First-principles data

compound  symmetry  system  functional  result
HfTi2Nb2N5  R-3m  -2.4% uniaxial strain along [11-20]  PET-MAD-S 1.6 (machine-learned potential)  V/N 10.4 Å³/atom
AgF<sub>2</sub>  -  sheet  BLYP  density of states N(E) averaged over approximately E<sub>F</sub> ± 0.4 eV 0.695 states/eV per atom